{"formula": "HfSSe/palladium diselenide van der Waals heterostructure", "xc": "HSE06 with r²SCAN's spin-orbit shift", "calculated bandgap of the bottom layer [eV]": 2.25, "calculated bandgap of the top layer [eV]": 1.41}